Calculations on Li on Ga's site next to Mn on Ga's site in wurtzite GaN in P63mc (charge -2, Cs symmetry, local vibrational mode: the 2nd highest of 8, in a phonon gap) with r2SCAN yield a share of the mode's kinetic energy (on the defect's Li) of 0.54, a share of the mode's kinetic energy (on an N 2.01 Å from the defect's Li, the higher in share of 2 such) of 0.19, a share of the mode's kinetic energy (on an N 2.01 Å from the defect's Li, the lower in share of 2 such) of 0.13 and an angle of the motion from the c axis (for the defect's Li) of 88 degrees.